DFT results

| formula | symmetry | case | functional | remark | result |
|---|---|---|---|---|---|
| baddeleyite-type hafnia | - | In–F defect pair (In(Hf)–F(O)), charge +1, spin 1/2, on the O site with 3 Hf at a mean 2.08 Å, about C1 symmetry, nucleus: O with 3 Hf at 2.04 to 2.16 Å, 2.69 Å from the atom with the most spin | r2SCAN on HSE06 geometries | in a test radical the isotropic part was over 25% off the all-electron value | isotropic hyperfine interaction with the oxygen-17 nucleus -17.7 MHz; ¹⁷O anisotropic hfi parameter (A∥ − a)/2 -17.9 MHz |
| α-aluminum oxide | R-3c | La–Ga defect pair (La(Al)–Ga(Al)), charge -1, spin 1/2, about C1 symmetry, nucleus: O with 3 Al at 1.79 to 1.91 Å and 1 Ga at 2.00 Å, 2.0 Å from the atom with the most spin | HSE06 | this charge is never the stable one | isotropic hyperfine interaction with the oxygen-17 nucleus -139 MHz; ¹⁷O anisotropic hfi parameter (A∥ − a)/2 -15.0 MHz; nuclear quadrupole coupling constant of ¹⁷O 1.76 MHz; EFG asymmetry parameter η 0.70; spin density integrated over the atom's Voronoi cell 0.099 electrons; net s-electron spin within the atom's projector augmented-wave sphere 0.015 electrons |
| monoclinic zirconium dioxide | - | F–Cl defect pair (F(i)–Cl(O)), charge +1, spin 1/2, on the O site with 3 Zr at a mean 2.09 Å, about C1 symmetry, nucleus: O with 3 Zr at 2.05 to 2.16 Å, 4.6 Å from the atom with the most spin | r2SCAN on HSE06 geometries | this charge is never the stable one; in a test radical the isotropic part was over 25% off the all-electron value | isotropic hyperfine interaction with the oxygen-17 nucleus -9.58 MHz; ¹⁷O anisotropic hfi parameter (A∥ − a)/2 -8.36 MHz |
| HfZrO4 (HZO) | Pc | Y–La defect pair (Y(Zr)–La(Zr)), polar orthorhombic phase, Hf and Zr in alternate (001) planes, charge -1, spin 1/2, about C1 symmetry, nucleus: O with 1 Zr at 2.12 Å, 2 Hf at 2.13 to 2.24 Å and 1 La at 2.44 Å, 4.64 Å from the atom with the most spin | DD-PBE0 on HSE06 geometries | this charge is never the stable one | isotropic hyperfine interaction with the oxygen-17 nucleus -3.63 MHz; ¹⁷O anisotropic hfi parameter (A∥ − a)/2 -3.10 MHz; nuclear quadrupole coupling constant of ¹⁷O -1.55 MHz; spin density integrated over the atom's Voronoi cell 0.017 electrons |